Relaxed structures from a DFT study of interstitial Be at the Ga core of the 30° Shockley partial in GaSb (F-43m)

They can include metastable forms and reference structures, such as a clean host or a free molecule. Learned potentials proposed many of the starting structures, and made any amorphous part.

The defect in the perfect supercell (BeGa288Sb288, charge +2), relaxed in r2SCAN:
577
Lattice="22.5373 -21.2484 0 22.5373 21.2484 0 0 0 17.3492" pbc="T T T"
Sb 22.543 -18.589 0.001
Ga 25.048 -17.706 0.001
Sb 25.041 -15.052 0.001
Sb 17.531 -15.048 0
Ga 20.036 -14.164 0.001
Ga 27.544 -14.17 0.001
Sb 12.522 -11.51 0
Sb 20.032 -11.509 0
Sb 27.536 -11.515 0.001
Ga 15.025 -10.624 0
Ga 22.535 -10.624 0.001
Ga 30.037 -10.634 0.006
Sb 15.025 -7.97 0
Sb 22.533 -7.968 0.001
Sb 30.032 -7.978 0.002
Ga 10.021 -7.085 0.001
Ga 17.528 -7.083 0
Ga 25.034 -7.082 0.002
Ga 32.531 -7.097 0.021
Sb 10.02 -4.43 0.001
Sb 17.528 -4.428 0
Sb 25.033 -4.426 0.001
Sb 40.084 -4.421 0.011
Ga 5.02 -3.542 0.002
Ga 12.524 -3.545 0
Ga 20.03 -3.541 0.001
Ga 27.532 -3.536 0.003
Sb 5.015 -0.886 0.001
Sb 12.523 -0.889 0
Sb 20.031 -0.885 0.001
Sb 27.537 -0.882 0.001
Sb 42.584 -0.877 0.004
Ga 0.016 0.007 0.001
Ga 7.519 -0.003 0.001
Ga 15.026 -0.005 0
Ga 22.532 0.002 0.001
Ga 30.036 0.009 0.004
Ga 37.576 0.01 0.008
Sb 7.515 2.653 0.001
Sb 15.025 2.653 0.001
Sb 22.535 2.657 0.001
Sb 30.046 2.661 0
Sb 37.565 2.662 0
Ga 10.018 3.533 0.001
Ga 25.037 3.543 0.001
Ga 32.549 3.544 0.001
Ga 40.073 3.546 0.001
Sb 10.014 6.191 0.002
Sb 17.528 6.201 -0.001
Sb 25.041 6.198 0.001
Sb 32.554 6.198 0
Ga 12.517 7.068 0.003
Ga 20.034 7.081 -0.001
Ga 27.545 7.084 0.001
Ga 35.058 7.084 0.001
Sb 12.514 9.729 0.009
Sb 20.037 9.739 0.002
Sb 27.548 9.739 0.001
Ga 15.014 10.609 0.007
Ga 22.543 10.624 0
Ga 30.053 10.622 0.001
Sb 15.06 13.274 0.032
Sb 22.545 13.28 0.002
Sb 30.054 13.278 0.001
Ga 17.563 14.177 0.005
Ga 25.052 14.167 0
Sb 25.053 16.822 0.004
Ga 20.056 17.721 0.002
Ga 34.971 -3.516 0.086
Ga 21.293 -17.703 2.169
Sb 28.796 -15.055 2.169
Sb 21.287 -15.049 2.169
Ga 16.279 -14.164 2.169
Ga 23.791 -14.165 2.169
Sb 16.277 -11.509 2.169
Sb 23.785 -11.51 2.169
Sb 31.294 -11.517 2.171
Ga 11.27 -10.626 2.169
Ga 18.781 -10.624 2.169
Ga 26.287 -10.626 2.17
Sb 11.271 -7.971 2.169
Sb 18.78 -7.969 2.169
Sb 26.286 -7.97 2.169
Sb 33.798 -7.979 2.175
Ga 13.775 -7.085 2.169
Ga 21.282 -7.082 2.169
Ga 28.785 -7.083 2.173
Ga 36.294 -7.088 2.18
Sb 6.267 -4.429 2.17
Sb 13.774 -4.429 2.169
Sb 21.281 -4.426 2.169
Sb 28.785 -4.428 2.17
Sb 36.324 -4.433 2.175
Ga 8.771 -3.544 2.169
Ga 16.277 -3.543 2.169
Ga 23.782 -3.538 2.169
Ga 31.28 -3.531 2.182
Ga 38.825 -3.524 2.173
Sb 1.261 -0.883 2.17
Sb 8.769 -0.889 2.169
Sb 16.277 -0.887 2.169
Sb 23.785 -0.884 2.169
Sb 31.295 -0.88 2.168
Sb 38.824 -0.875 2.174
Ga 3.766 0 2.169
Ga 11.272 -0.005 2.169
Ga 18.778 0.001 2.168
Ga 26.286 0.004 2.17
Ga 33.797 0.001 2.173
Ga 41.332 0.011 2.171
Sb 3.76 2.655 2.169
Sb 11.27 2.651 2.169
Sb 18.779 2.659 2.168
Sb 26.29 2.659 2.17
Sb 33.808 2.656 2.166
Sb 41.324 2.663 2.17
Ga 6.264 3.537 2.169
Ga 13.773 3.534 2.169
Ga 21.282 3.542 2.169
Ga 28.792 3.545 2.17
Ga 36.311 3.546 2.17
Sb 13.772 6.191 2.17
Sb 21.285 6.199 2.169
Sb 28.797 6.199 2.169
Sb 36.312 6.199 2.168
Ga 8.761 7.074 2.17
Ga 16.274 7.078 2.169
Ga 23.789 7.083 2.169
Ga 31.302 7.081 2.17
Sb 16.279 9.738 2.172
Sb 23.791 9.739 2.169
Sb 31.304 9.736 2.17
Ga 11.257 10.612 2.175
Ga 18.784 10.622 2.17
Ga 26.296 10.624 2.169
Sb 18.793 13.279 2.176
Sb 26.299 13.28 2.169
Ga 21.298 14.17 2.17
Ga 28.804 14.164 2.169
Sb 21.294 16.824 2.172
Ga 23.801 17.711 2.17
Sb 22.542 -18.59 4.338
Ga 25.047 -17.707 4.337
Sb 25.041 -15.052 4.338
Sb 17.531 -15.047 4.338
Ga 20.036 -14.163 4.337
Ga 27.545 -14.169 4.337
Sb 12.522 -11.511 4.338
Sb 20.032 -11.509 4.338
Sb 27.54 -11.513 4.337
Ga 15.026 -10.625 4.337
Ga 22.534 -10.624 4.337
Ga 30.041 -10.63 4.337
Sb 15.026 -7.97 4.338
Sb 22.533 -7.968 4.337
Sb 30.041 -7.973 4.338
Ga 10.02 -7.085 4.337
Ga 17.529 -7.083 4.337
Ga 25.034 -7.082 4.337
Ga 32.538 -7.084 4.338
Sb 10.021 -4.43 4.338
Sb 17.528 -4.428 4.337
Sb 25.034 -4.427 4.338
Sb 32.547 -4.429 4.338
Sb 40.072 -4.424 4.338
Ga 5.017 -3.542 4.338
Ga 12.524 -3.545 4.337
Ga 20.03 -3.539 4.337
Ga 27.533 -3.537 4.338
Ga 35.041 -3.529 4.338
Sb 5.015 -0.887 4.338
Sb 12.523 -0.889 4.337
Sb 20.03 -0.883 4.338
Sb 27.54 -0.883 4.338
Sb 35.062 -0.879 4.338
Sb 42.58 -0.88 4.338
Ga 0.012 0.005 4.338
Ga 7.519 -0.004 4.337
Ga 15.025 -0.004 4.337
Ga 22.532 0.003 4.338
Ga 30.04 0.007 4.338
Ga 37.565 0.013 4.338
Sb 7.514 2.652 4.338
Sb 15.025 2.653 4.337
Sb 22.534 2.658 4.338
Sb 30.047 2.659 4.338
Sb 37.566 2.663 4.338
Ga 10.018 3.534 4.337
Ga 17.527 3.54 4.337
Ga 25.037 3.544 4.338
Ga 32.553 3.537 4.338
Ga 40.072 3.548 4.338
Sb 10.015 6.191 4.337
Sb 17.528 6.198 4.337
Sb 25.04 6.199 4.338
Sb 32.556 6.193 4.338
Ga 12.517 7.072 4.337
Ga 20.032 7.081 4.338
Ga 27.544 7.084 4.338
Ga 35.059 7.083 4.338
Sb 12.518 9.73 4.337
Sb 20.036 9.738 4.338
Sb 27.547 9.739 4.338
Ga 15.018 10.617 4.337
Ga 22.541 10.625 4.338
Ga 30.052 10.622 4.338
Sb 15.03 13.275 4.338
Sb 22.546 13.281 4.338
Sb 30.053 13.277 4.338
Ga 17.533 14.17 4.338
Ga 25.051 14.167 4.338
Sb 25.048 16.822 4.338
Ga 20.043 17.715 4.338
Ga 21.293 -17.703 6.506
Sb 28.796 -15.055 6.506
Sb 21.287 -15.049 6.506
Ga 16.279 -14.164 6.506
Ga 23.791 -14.165 6.506
Sb 16.277 -11.509 6.506
Sb 23.785 -11.51 6.506
Sb 31.294 -11.517 6.504
Ga 11.27 -10.626 6.506
Ga 18.781 -10.624 6.506
Ga 26.287 -10.626 6.504
Sb 11.271 -7.971 6.506
Sb 18.78 -7.969 6.506
Sb 26.286 -7.97 6.505
Sb 33.798 -7.979 6.5
Ga 13.774 -7.085 6.506
Ga 21.282 -7.082 6.506
Ga 28.785 -7.083 6.502
Ga 36.294 -7.088 6.495
Sb 6.267 -4.429 6.505
Sb 13.774 -4.429 6.506
Sb 21.281 -4.426 6.506
Sb 28.785 -4.428 6.505
Sb 36.324 -4.433 6.5
Ga 8.771 -3.544 6.505
Ga 16.277 -3.543 6.506
Ga 23.782 -3.539 6.506
Ga 31.28 -3.531 6.493
Ga 38.825 -3.524 6.503
Sb 1.261 -0.883 6.505
Sb 8.769 -0.889 6.506
Sb 16.277 -0.887 6.506
Sb 23.785 -0.884 6.506
Sb 31.295 -0.881 6.507
Sb 38.824 -0.875 6.501
Ga 3.766 0 6.506
Ga 11.272 -0.005 6.506
Ga 18.778 0.001 6.507
Ga 26.286 0.004 6.505
Ga 33.797 0.001 6.502
Ga 41.332 0.011 6.504
Sb 3.76 2.655 6.506
Sb 11.27 2.651 6.506
Sb 18.779 2.659 6.507
Sb 26.29 2.659 6.506
Sb 33.808 2.655 6.51
Sb 41.324 2.662 6.505
Ga 6.264 3.537 6.506
Ga 13.773 3.533 6.506
Ga 21.282 3.542 6.506
Ga 28.792 3.545 6.505
Ga 36.311 3.546 6.505
Sb 13.772 6.191 6.504
Sb 21.285 6.199 6.506
Sb 28.797 6.199 6.506
Sb 36.312 6.199 6.507
Ga 8.761 7.074 6.504
Ga 16.274 7.078 6.506
Ga 23.789 7.083 6.506
Ga 31.302 7.081 6.505
Sb 16.279 9.738 6.503
Sb 23.791 9.739 6.506
Sb 31.304 9.736 6.505
Ga 11.257 10.612 6.499
Ga 18.784 10.622 6.505
Ga 26.296 10.625 6.506
Sb 18.793 13.279 6.499
Sb 26.299 13.28 6.506
Ga 21.298 14.17 6.505
Ga 28.804 14.164 6.506
Sb 21.294 16.824 6.504
Ga 23.801 17.711 6.505
Ga 34.971 -3.516 8.589
Sb 15.06 13.274 8.643
Sb 22.543 -18.589 8.674
Ga 25.048 -17.706 8.674
Sb 25.041 -15.052 8.674
Sb 17.531 -15.049 8.675
Ga 20.036 -14.164 8.674
Ga 27.544 -14.17 8.674
Sb 12.522 -11.51 8.675
Sb 20.032 -11.509 8.675
Sb 27.536 -11.515 8.673
Ga 15.025 -10.625 8.675
Ga 22.535 -10.624 8.674
Ga 30.037 -10.634 8.669
Sb 15.025 -7.97 8.675
Sb 22.533 -7.968 8.674
Sb 30.032 -7.978 8.673
Ga 10.021 -7.085 8.674
Ga 17.528 -7.084 8.675
Ga 25.034 -7.082 8.673
Ga 32.531 -7.097 8.655
Sb 10.02 -4.43 8.674
Sb 17.528 -4.428 8.675
Sb 25.033 -4.426 8.674
Sb 32.507 -4.443 8.677
Sb 40.084 -4.421 8.664
Ga 5.02 -3.542 8.673
Ga 12.524 -3.545 8.675
Ga 20.029 -3.541 8.674
Ga 27.532 -3.536 8.672
Sb 5.015 -0.886 8.674
Sb 12.523 -0.889 8.675
Sb 20.031 -0.885 8.674
Sb 27.537 -0.882 8.675
Sb 35.065 -0.872 8.684
Sb 42.584 -0.877 8.671
Ga 0.016 0.006 8.674
Ga 7.519 -0.003 8.674
Ga 15.026 -0.005 8.675
Ga 22.532 0.001 8.674
Ga 30.036 0.009 8.671
Ga 37.576 0.01 8.667
Sb 7.515 2.652 8.674
Sb 15.025 2.653 8.674
Sb 22.535 2.657 8.674
Sb 30.045 2.661 8.675
Sb 37.565 2.662 8.675
Ga 10.018 3.533 8.674
Ga 17.527 3.54 8.677
Ga 25.037 3.543 8.674
Ga 32.549 3.544 8.674
Ga 40.073 3.546 8.674
Sb 10.014 6.191 8.673
Sb 17.528 6.201 8.676
Sb 25.041 6.198 8.674
Sb 32.554 6.198 8.675
Ga 12.517 7.068 8.672
Ga 20.034 7.08 8.676
Ga 27.545 7.084 8.674
Ga 35.058 7.084 8.674
Sb 12.514 9.729 8.666
Sb 20.037 9.738 8.673
Sb 27.548 9.739 8.674
Ga 15.014 10.609 8.667
Ga 22.543 10.624 8.675
Ga 30.053 10.622 8.674
Sb 22.545 13.28 8.673
Sb 30.054 13.278 8.674
Ga 17.563 14.176 8.67
Ga 25.052 14.167 8.675
Sb 25.052 16.822 8.671
Ga 20.056 17.721 8.673
Ga 21.295 -17.703 10.843
Sb 28.795 -15.055 10.843
Sb 21.287 -15.049 10.843
Ga 16.279 -14.163 10.843
Ga 23.791 -14.165 10.843
Sb 16.277 -11.509 10.843
Sb 23.786 -11.51 10.843
Sb 31.285 -11.518 10.84
Ga 11.27 -10.625 10.843
Ga 18.781 -10.624 10.843
Ga 26.288 -10.627 10.842
Sb 11.271 -7.97 10.843
Sb 18.78 -7.969 10.843
Sb 26.284 -7.97 10.843
Sb 33.765 -7.984 10.841
Ga 13.774 -7.085 10.843
Ga 21.282 -7.082 10.843
Ga 28.783 -7.083 10.839
Ga 36.27 -7.139 10.77
Sb 6.267 -4.429 10.843
Sb 13.774 -4.429 10.843
Sb 21.28 -4.427 10.843
Sb 28.778 -4.428 10.845
Sb 36.336 -4.409 10.832
Ga 8.771 -3.544 10.843
Ga 16.277 -3.544 10.843
Ga 23.781 -3.539 10.842
Ga 31.268 -3.523 10.841
Ga 38.886 -3.516 10.849
Sb 1.263 -0.882 10.842
Sb 8.769 -0.888 10.843
Sb 16.277 -0.888 10.843
Sb 23.784 -0.884 10.843
Sb 31.288 -0.875 10.845
Sb 38.828 -0.868 10.84
Ga 3.768 0.001 10.843
Ga 11.272 -0.006 10.843
Ga 18.779 -0.001 10.843
Ga 26.284 0.005 10.842
Ga 33.787 0.01 10.839
Ga 41.342 0.01 10.84
Sb 3.761 2.656 10.843
Sb 11.269 2.651 10.843
Sb 18.781 2.656 10.843
Sb 26.289 2.659 10.843
Sb 33.806 2.663 10.845
Sb 41.325 2.663 10.843
Ga 6.265 3.537 10.843
Ga 13.773 3.531 10.843
Ga 21.284 3.54 10.843
Ga 28.791 3.546 10.842
Ga 36.311 3.547 10.842
Sb 13.771 6.191 10.841
Sb 21.287 6.196 10.842
Sb 28.797 6.2 10.843
Sb 36.311 6.2 10.843
Ga 8.761 7.072 10.841
Ga 16.273 7.073 10.848
Ga 23.791 7.082 10.843
Ga 31.3 7.083 10.843
Sb 16.285 9.744 10.832
Sb 23.794 9.738 10.842
Sb 31.303 9.738 10.843
Ga 11.25 10.6 10.825
Ga 18.797 10.621 10.848
Ga 26.299 10.624 10.843
Sb 18.8 13.278 10.836
Sb 26.301 13.279 10.842
Ga 21.309 14.171 10.846
Ga 28.806 14.164 10.843
Sb 21.307 16.825 10.836
Ga 23.813 17.713 10.841
Sb 22.546 -18.585 13.012
Ga 25.051 -17.704 13.012
Sb 17.532 -15.046 13.012
Sb 25.042 -15.05 13.012
Ga 20.037 -14.163 13.012
Ga 27.546 -14.169 13.012
Sb 12.522 -11.51 13.012
Sb 20.032 -11.509 13.012
Sb 27.538 -11.513 13.012
Ga 15.026 -10.625 13.012
Ga 22.535 -10.624 13.012
Ga 30.04 -10.634 13.012
Sb 15.026 -7.97 13.012
Sb 22.532 -7.969 13.012
Sb 30.027 -7.976 13.012
Ga 10.021 -7.085 13.012
Ga 17.529 -7.084 13.012
Ga 25.033 -7.082 13.012
Ga 32.523 -7.091 13.012
Be 36.541 -5.674 13.012
Sb 10.02 -4.429 13.012
Sb 17.528 -4.428 13.012
Sb 25.03 -4.427 13.012
Sb 32.511 -4.437 13.012
Sb 40.124 -4.404 13.012
Ga 5.021 -3.542 13.012
Ga 12.524 -3.545 13.012
Ga 20.03 -3.541 13.012
Ga 27.526 -3.535 13.012
Ga 34.976 -3.477 13.012
Sb 5.015 -0.886 13.012
Sb 12.523 -0.889 13.012
Sb 20.031 -0.885 13.012
Sb 27.535 -0.882 13.012
Sb 42.589 -0.869 13.012
Sb 35.075 -0.838 13.012
Ga 0.022 0.011 13.012
Ga 7.519 -0.004 13.012
Ga 15.026 -0.006 13.012
Ga 22.532 0.001 13.012
Ga 30.032 0.011 13.012
Ga 37.593 0.021 13.012
Sb 7.514 2.652 13.012
Sb 15.025 2.652 13.012
Sb 22.535 2.657 13.012
Sb 30.044 2.663 13.012
Sb 37.568 2.671 13.012
Ga 10.018 3.531 13.012
Ga 17.528 3.535 13.012
Ga 25.037 3.543 13.012
Ga 32.547 3.546 13.012
Ga 40.077 3.549 13.012
Sb 10.009 6.189 13.012
Sb 17.532 6.195 13.012
Sb 25.041 6.198 13.012
Sb 32.554 6.2 13.012
Ga 12.516 7.055 13.012
Ga 20.038 7.076 13.012
Ga 27.545 7.084 13.012
Ga 35.058 7.084 13.012
Sb 12.474 9.722 13.012
Sb 20.045 9.734 13.012
Sb 27.548 9.739 13.012
Ga 14.989 10.505 13.012
Ga 22.55 10.623 13.012
Ga 30.053 10.623 13.012
Sb 15.057 13.28 13.012
Sb 22.552 13.279 13.012
Sb 30.054 13.278 13.012
Ga 17.599 14.198 13.012
Ga 25.057 14.168 13.012
Sb 25.053 16.823 13.012
Ga 20.097 17.731 13.012
Ga 21.295 -17.703 15.181
Sb 28.795 -15.055 15.181
Sb 21.287 -15.049 15.181
Ga 16.279 -14.163 15.181
Ga 23.791 -14.165 15.181
Sb 16.277 -11.509 15.181
Sb 23.786 -11.51 15.181
Sb 31.285 -11.518 15.184
Ga 11.27 -10.625 15.181
Ga 18.781 -10.624 15.181
Ga 26.288 -10.626 15.182
Sb 11.271 -7.97 15.181
Sb 18.78 -7.969 15.181
Sb 26.284 -7.97 15.181
Sb 33.765 -7.984 15.183
Ga 13.774 -7.085 15.181
Ga 21.282 -7.082 15.181
Ga 28.783 -7.083 15.185
Sb 6.267 -4.429 15.182
Sb 13.774 -4.429 15.181
Sb 21.28 -4.427 15.181
Sb 28.778 -4.428 15.179
Sb 36.335 -4.409 15.192
Ga 8.771 -3.544 15.181
Ga 16.277 -3.544 15.181
Ga 23.781 -3.539 15.182
Ga 31.268 -3.523 15.184
Ga 38.886 -3.516 15.176
Sb 1.263 -0.882 15.182
Sb 8.769 -0.888 15.181
Sb 16.277 -0.888 15.181
Sb 23.784 -0.884 15.181
Sb 31.289 -0.875 15.18
Sb 38.828 -0.867 15.184
Ga 3.768 0.001 15.181
Ga 11.272 -0.006 15.181
Ga 18.779 -0.001 15.181
Ga 26.284 0.005 15.182
Ga 33.787 0.011 15.185
Ga 41.342 0.01 15.184
Sb 3.761 2.656 15.181
Sb 11.269 2.651 15.181
Sb 18.78 2.656 15.181
Sb 26.289 2.659 15.181
Sb 33.806 2.663 15.179
Sb 41.325 2.663 15.182
Ga 6.265 3.537 15.181
Ga 13.773 3.531 15.181
Ga 21.284 3.54 15.181
Ga 28.791 3.546 15.182
Ga 36.311 3.547 15.183
Sb 13.771 6.191 15.183
Sb 21.287 6.196 15.182
Sb 28.797 6.2 15.181
Sb 36.311 6.2 15.181
Ga 8.761 7.072 15.183
Ga 16.273 7.073 15.176
Ga 23.791 7.082 15.181
Ga 31.301 7.083 15.181
Sb 16.285 9.744 15.192
Sb 23.794 9.738 15.182
Sb 31.303 9.738 15.181
Ga 11.25 10.601 15.199
Ga 18.797 10.621 15.176
Ga 26.299 10.624 15.181
Sb 18.8 13.278 15.188
Sb 26.301 13.28 15.182
Ga 21.309 14.171 15.179
Ga 28.806 14.164 15.181
Sb 21.307 16.825 15.188
Ga 23.813 17.713 15.184
Ga 36.27 -7.139 15.254
Sb 32.507 -4.442 17.347
Sb 35.065 -0.872 17.341
Ga 17.527 3.54 17.347
